Computed values

[hybrid DFT (HSE06)] VSi2 (P3212), Zn substituting for Si, 1 in 18: substitutional energy = 1.2 eV
[DFT (r2SCAN)] GaCo4Se8 (I-4m2), tellurium-on-selenium substitution (Te_Se) (4-fold site), substituted fraction x = 1/16: substitutional energy = 0.6 eV
[WC] kesterite CZGS, lead-on-copper substitution (Pb_Cu) (site 1 of 2), substituted fraction x = 1/8 (remark: doubtful: it includes the strain energy of another functional's geometry): substitutional energy = 2.1 eV
[TM] Ta2Bi4O11 (P-1), zirconium-on-tantalum substitution (Zr_Ta) (site 1 of 2), substituted fraction x = 1/4 (remark: doubtful: it includes the strain energy of another functional's geometry): substitutional energy = 0.2 eV
[DFT-PBEsol] La2ZnPtO6 (C2/m), Al substituting for Zn, 1 in 4: substitutional energy = -2.8 eV
[OFR2] Cu5In (Cmmm), Zn substituting for Cu (site 1 of 3), 1 in 30 (remark: doubtful: it includes the strain energy of another functional's geometry): substitutional energy = 0.0 eV
[hybrid DFT (HSE06)] Li2CaHfF8 (I-4), Se substituting for F (next to 1 Hf and 1 Li), 1 in 32: substitutional energy = 7.0 eV
[DFT (r2SCAN)] Zn2Au2La (I4/mmm), indium-on-zinc substitution (In_Zn), substituted fraction x = 1/10: substitutional energy = -0.1 eV